polar Pca2_1 Hf0.5Zr0.5O2(001) slab between the Ti faces of two TiN(111) electrodes shorted together, 8 cation planes thick, ordered alloy, rock-salt TiN strained to fit the film, single domain, polarization counted from cubic fluorite, with Si in place of all the outermost cations at its top interface, polarized toward the top interface, at the interface that the polarization points away from / r²SCAN+rVV10 (remark: not checked against measurements; an interface reacted) / areal density of contacts from the film's O to the electrode's Ti 22.7 per nm² / shortest length of contacts from the film's O to the electrode's Ti 2.08 Å / mean length of contacts from the film's O to the electrode's Ti 2.16 Å / areal density of contacts from the film's Zr to the electrode's Ti 13.9 per nm² / shortest length of contacts from the film's Zr to the electrode's Ti 2.90 Å / mean length of contacts from the film's Zr to the electrode's Ti 3.46 Å